| crystal | case | functional | remark | result |
|---|---|---|---|---|
| a-Y₀.₉La₀.₁O₁.₅/4H-SiC insulator-semiconductor interface | - | DFT (r2SCAN) | a learned potential made the glass | insulator density 5.035 g/cm³; insulator's optical permittivity 3.780 |
| C_N substitutional defect at the TiN(111)/GaN(101̄0) heterointerface | 3.03 × 10¹⁴ atoms per square centimeter | hybrid DFT (HSE06) | a lone dopant may differ; an idealized interface; the same calculation in r2SCAN failed its lab check on Si and Ge | shift of the electron barrier (doped less clean) 0.22 eV |